DFT results

crystal & symmetry & case & method & remark & shortest distance from V to the nearest V [Å] & shortest distance from V to the nearest Si [Å] & shortest distance from Si to the nearest Si [Å] \\
\hline
Si$_{2}$V & P6$_{2}$22 & antisite mixing between the sublattices, long-range order parameter S = 0.50 (S = 1 fully ordered, S = 0 fully random), ferromagnetic starting moments & PBEsol & the lattice partly rebuilt itself on relaxing; a cell changed shape, which a film might not allow & 2.39 & 2.30 & 2.31 \\